{"compound": "sapphire (Al₂O₃)", "system": "Hf at the Al position adjacent to Ca at the Al position, charge +1, spin 1/2, about C1 symmetry", "method": "HSE06", "summed spin population Σρ(Al) [electrons]": -0.02, "summed spin population Σρ(Ca) [electrons]": 0.02, "summed spin population Σρ(Hf) [electrons]": 0.00, "summed spin population Σρ(O) [electrons]": 1.00}
{"compound": "AlN", "system": "Ti at the Al position adjacent to C at the N position, charge +1, spin 1/2, about C3v symmetry", "method": "r²SCAN on HSE06 geometries", "summed spin population Σρ(Al) [electrons]": 0.02, "summed spin population Σρ(C) [electrons]": 0.59, "summed spin population Σρ(N) [electrons]": 0.19, "summed spin population Σρ(Ti) [electrons]": 0.20}